substitutional hydrogen on an oxygen site, H_O, in amorphous indium gallium tin oxide (In:Ga:Sn = 1:1:1), Fermi level at the conduction band minimum, against ½O2 and ½H2 by r2SCAN meta-GGA (remark: a learned potential made the glass; not checked against measurements; some of its traps are shallow in r2SCAN, and may ionise in a larger cell; at some sites another trap is over 1 eV lower) => formation energy standard deviation among defect sites, charge -1 0.52 eV
gas-phase reaction of (η5-C5H5)In with HBr to form InBr and C5H6 by PW6B95-D3(BJ)//ωB97X-D3(BJ) => enthalpy change from reactants to products at 298 K -38.9 kJ mol⁻¹
3C-SiC, S in an interstitial position, in the lowest form on its migration path by HSE06 hybrid DFT (remark: depends on the cell's size; not checked against measurements) => defect relaxation volume for q = 0 17.9 Å³
otherwise clean Si0.5Ge0.5(001)(2×1) of an unrelaxed epilayer lattice-locked to silicon, −2.0% biaxial strain, reaction SH* → S* + H* (decomposition of an adsorbed fragment; the group's H moves to a surface Si atom that is two bonds from its site) at the two atoms of one dimer (Si-SH and Si-H), 2.36 nm² cell by r²SCAN+rVV10 (remark: one random arrangement of the alloy; the reference surface relaxed to a lower form) => zero-point energy correction to the activation energy -0.08 eV, ZPE correction to the reaction energy -0.01 eV
the gas-phase silylation HfCl4 + Si2Cl6 → Hf(SiCl3)Cl3 + SiCl4 by transition-state theory with Eckart tunneling on ωB97M-V//ωB97X-D3(BJ) (remark: not checked against measurements) => log₁₀ reaction probability per collision (100 °C, high-pressure limit) -31.2, log₁₀ reaction probability per collision (200 °C, high-pressure limit) -25.8, log₁₀ reaction probability per collision (300 °C, high-pressure limit) -22.3, log₁₀ reaction probability per collision (400 °C, high-pressure limit) -19.8
h-BN [P63/mmc], Be on B's site next to C on N's site, at the measured lattice, charge +1, spin 1/2, about Cs symmetry, nucleus: N with 3 B at 1.44 to 1.45 Å, 2.48 Å from the atom with the most spin, mean of 2 alike by HSE06 hybrid DFT => local p-channel spin population (PAW-sphere projection) 0.019 electrons
NbSi2 [P6222], Si-site Zn by PBEsol on r²SCAN geometries (remark: not checked against measurements) => Zn impurity formation energy, referenced to bulk Zn and bulk Si 1.03 eV
reaction Ni(CH2CHCH2)(Cp)* → Ni(CH2CHCH2)* + (Cp)* on Si-terminated NiSi2(111) precovered with 7.8 Cl per nm², 1.15 nm² cell by optB88-vdW//rev-vdW-DF2 (remark: the same calculation in rev-vdW-DF2 missed its lab check on clean surfaces' barriers; the surface itself rearranges; the layer rearranges into a higher form than its reference, and a lower one may exist; DFT didn't follow the whole path; it binds differently on the clean surface; the clean surface's value is doubtful) => transition-state energy relative to that on the clean surface, both referenced to the gas phase 3.23 eV
the reaction SiCl2* → SiCl* + Cl* on Si-terminated Mo3Si(110) precovered with 4.4 Cl per nm², 1.35 nm² cell by harmonic transition-state theory on rev-vdW-DF2 (remark: this method missed its lab check on clean surfaces' barriers; any barrier to entering the layer is left out) => log10 of the reactive uptake coefficient at 300 °C, excluding site blocking by the layer 0.0
Y2Si2O7 with an amorphous structure, one Kr atom, at one cell's bottleneck, in a ring of 2 Y, 3 Si and 5 O atoms, centred 1.69 Å from the nearest atom of the undisturbed glass, closest contact Kr to O 2.53 Å, at the transition state by r²SCAN+rVV10 (remark: a learned potential made the glass; bonds of the glass change) => highest harmonic normal-mode frequency of the gas species with the glass network fixed 220 cm-1, 2nd highest harmonic vibrational wavenumber of the guest in the rigid glass 150 cm-1
reaction Hf(N(CH3)2)Cp(NH)* → Hf(HN(CH3)2)CpN* on Hf/N-terminated HfN(100) by harmonic transition-state theory on rev-vdW-DF2 (remark: this method missed its lab check on barriers) => base-10 logarithm of the forward reaction rate constant in s⁻¹ at 200 °C -15.0, base-10 logarithm of the forward reaction rate constant in s⁻¹ at 300 °C -10.0, base-10 logarithm of the forward reaction rate constant in s⁻¹ at 400 °C -6.4, log10 of the reverse rate constant in s⁻¹ at 300 °C 8.3
rock salt GaN with Li on 8.33% of the cation sites and Si on 16.7% of the cation sites, stress-free, one quasi-random Ga36Si8Li4N48 cell by r²SCAN+rVV10 => effective coordination number (ECN) of Ga 5.6, mean bond length around Ga 2.081 Å, effective coordination number (ECN) of Li 5.9, mean bond length around Li 2.186 Å, effective coordination number (ECN) of Si 5.4, mean bond length around Si 1.903 Å
amorphous Ga-Zn oxide (Ga:Zn = 1:2), O atom (bonded to 1 Ga and 3 Zn; 3.19 Å from the defect) at an O vacancy (charge 0; the missing O was bonded to 4 Zn; nearest metals Zn at 1.7 Å, Zn at 1.8 Å, Zn at 2.0 Å, Zn at 3.1 Å and Zn at 3.3 Å) by HSE06 on r²SCAN geometries (remark: such values missed their lab check; a learned potential made the glass) => C_Q(¹⁷O) -3.14 MHz
Pca21 HfO2 with Se replacing 1.56% of the anions, stress-free, Hf32O63Se cell, uniform polarization reversal with the polar and spacer layers swapping roles by HSE06 on r²SCAN+rVV10 geometries => calculated bandgap energy (at the transition state) 5.00 eV
the reaction CH3CH2OH* → CH3CHOH* + H* on Mo(110) precovered with 1.1 PhMe per nm², 1.75 nm² cell by harmonic transition-state theory on optB88-vdW//rev-vdW-DF2 (remark: the same calculation in rev-vdW-DF2 missed its lab check on clean surfaces' barriers; any barrier to entering the layer is left out) => log10 of the reactive uptake coefficient at 300 °C, excluding site blocking by the layer -2.1
bulk solid Ga2O3 [C2/m], etch reaction 1/2 Ga2O3(s) + 3 HCl(g) + en(g) → GaCl3(en)(g) + 1.5 H2O(g) (en = ethylenediamine) by r²SCAN+rVV10 => overall ΔE per removed atom -1.65 eV
hydroxylated α-cristobalite SiO2(101) (single silanols, 4.9 OH/nm²), those unreacted O-H bonds that were held in place (3 per cell) around the step O-H* + MoCl5 → O-MoCl4* + HCl, 1.6 nm² cell by finite-field PBEsol (remark: not checked against measurements; the product may have lower forms; each bond is taken as a local mode) => total infrared stretching intensity after the reaction step, polarised perpendicular to the surface 30 km/mol
ZrSiO4 [I41/amd], interstitial Fe (Fe_i) diffusion, path: the lowest for long-range travel along one line, charge +3 by DFT (PBEsol) (remark: the supercell may bias an open shell's anisotropy; not checked against measurements) => slope of migration energy vs. tensile biaxial strain in the (001) plane -40 meV/%, slope of the hopping barrier versus tensile strain for uniaxial loading along [100] -19 meV/%
amorphous GaZnO_x (Ga/Zn = 1/5), Zn atom (bonded to 4 O; 3.94 Å from the defect) at an O vacancy holding one H (charge +1; as H on metal; the missing O was bonded to 1 Ga and 3 Zn; nearest metals Zn at 1.7 Å, Zn at 2.1 Å, Zn at 2.2 Å, Ga at 3.0 Å and Zn at 3.4 Å) by HSE06 on r²SCAN geometries (remark: such values missed their lab check; a learned potential made the glass) => electric quadrupole interaction constant C_Q(⁶⁷Zn) 31.3 MHz
Sb substituting for Si at the coincidence interface of Si-terminated CoSi2(111) with Ta-terminated WC-type TaN(0001), one solute atom per 0.86 nm², matched at 7:12 surface cells, rotated by 10.9°, TaN strained by -2.2% and -2.2% by r2SCAN meta-GGA (remark: not checked against measurements; an idealized interface, with no sites tried inside the TaN) => segregation energy at the most stable site, relative to a substitutional site in bulk CoSi2 (negative = favorable segregation) -0.17 eV
Si-site Zn near the a-SiO2/a-InGaZnO4 interface, 1.1 Å into the amorphous SiO2 from interface 1, at a site bonded to 4 O by HSE06 hybrid DFT (remark: one site in one model) => total spin magnetization in charge state -2 0.00 Bohr magnetons, shortest bond length of the Zn atom, to O, charge state -2 1.889 Å, atomic charge of Zn in the intrinsic atomic orbital basis, charge state -2 1.53 e
wurtzite ZnO, Zn-site Sc, in its lowest form at each charge by HSE06 hybrid DFT (remark: not checked against measurements) => defect relaxation volume in charge state +1 at EF = E_VBM 5.9 Å³, charge-state +1 relaxation volume, Fermi level pinned to the conduction band edge 8.5 Å³, formation energy shift per percent of tensile biaxial (001) strain, q = +1, at EF = EV -89 meV/%, strain coefficient of the formation energy for uniaxial stress along [100], tension positive, charge state q = +1, EF = VBM -25 meV/%
F on O's site in amorphous In-Ga-Zn oxide (In:Ga:Zn = 1:3:2) by HSE06 (relaxed in HSE06) (remark: a learned potential made the glass; not checked against measurements; the sites that gave a value needn't be typical) => intersite standard deviation of the energy change on filling the oxygen vacancy (per ½F2 consumed, vacant site charge 0, filled site charge +1, εF at the CBM) 0.35 eV
amorphous InGaO_x (In/Ga = 1/1), H atom (neighbours In at 1.68 Å (which has 3 O); nearest O at 2.53 and 2.63 Å) at interstitial H (charge -1; as H on metal; nearest metals In at 1.7 Å, Ga at 2.7 Å, In at 2.8 Å, Ga at 2.8 Å and Ga at 3.4 Å) by r2SCAN meta-GGA (remark: such values missed their lab check, which had only other elements; a learned potential made the glass; usually not the lowest form at this charge) => C_Q(²H) 0.076 MHz, η (EFG) 0.01
hydroxylated monoclinic HfO2(-111) slab carrying 2.3 bridging and 2.3 terminal OH groups per square nanometer, band of the antisymmetric Hf-O stretch of O bonded to three Hf (mixed with the antisymmetric Hf-O stretch of O bonded to two Hf; skeletal bend at Hf bonded to seven O; one mode per cell) at the reacting site after the step O-H* + O-Hf(OH)3* → (O)2Hf(OH)2* + H2O (earlier: HfCl4 binds at O-H and loses Cl as HCl, then H2O replaces the grafted group's Cl with OH, releasing HCl (three times)), 1.3 nm² cell by r²SCAN+rVV10 (remark: the product may have lower forms) => ⟨d⟩ of the stretching bonds 1.968 Å, Cartesian IFC between the bonded atoms in the bond direction 17.5 eV/Å², relative contribution of the named vibration to the band 33 %
amorphous 10:1:1 indium-gallium-zinc oxide, O atom (bonded to 3 In and 1 Zn; 3.22 Å from the defect) at interstitial H (charge -1; as a hydroxyl; nearest metals Zn at 2.5 Å, In at 2.6 Å, In at 2.8 Å, In at 2.9 Å and In at 3.3 Å) by HSE06 on r²SCAN geometries (remark: such values missed their lab check; a learned potential made the glass; it may ionize in a larger cell; metals trap two of the electrons, and in HSE06 such forms are almost never as stable as charge +1; the sign means little, as η is near 1) => C_Q(¹⁷O) -2.69 MHz
InN:C (P6₃mc) with [C] = 4.5×10²⁰ cm⁻³ (1.39% of In sites), periodic array of neutral dopants, at the undoped r2SCAN lattice, site symmetry m, no spin-orbit coupling by LAK on r²SCAN geometries (remark: the same calculation in HSE06 missed its lab check) => calculated doping-induced band gap change between the host-like band edges -0.051 eV
rhombohedral BaTiO3, Ti-site Sb by r2SCAN meta-GGA => N_unpaired (q = +1) 0.0, N_unpaired (q = 0) 1
layered hexagonal (held flat) Al0.67Sc0.33N with Ca on 8.33% of the cation sites and Si on 8.33% of the cation sites, stress-free, one quasi-random Al24Sc16Si4Ca4N48 cell by DFT-LDA (remark: not checked against measurements) => a 3.476 Å, c-axis length 4.245 Å
pristine Ni(111), ordered monolayer of the sulfonic acid C6H6O3S (R-SO3H → RSO3* + ½ H2, R = phenyl), 3.85 molecules per nm², 2 per cell by BEEF-vdW on rev-vdW-DF2 geometries (remark: this kind of calculation missed its lab check; such changes were mostly too negative) => coating-induced work function change -1.60 eV
gaseous RuBr2(CO), name: dibromo(carbonyl)ruthenium by binary-encounter-Bethe (BEB) theory on G0W0 levels//ωB97X-D3(BJ) (remark: not checked against measurements) => Maxwellian EII rate coefficient at kT_e = 2 eV 5.9e-16 m³/s, Maxwellian EII rate coefficient at kT_e = 3 eV 4.6e-15 m³/s, Maxwellian EII rate coefficient at kT_e = 5 eV 2.8e-14 m³/s, Maxwellian EII rate coefficient at kT_e = 10 eV 1.3e-13 m³/s
F on Se's site in free-standing monolayer WSSe (Janus 2H) by HSE06 hybrid DFT (remark: a charge is only barely stable; such values missed their lab check) => (-/0) CTL above the VBM 2.10 eV, (-/0) CTL below the CBM 0.14 eV, vacuum-aligned ε(0/-1) -3.72 eV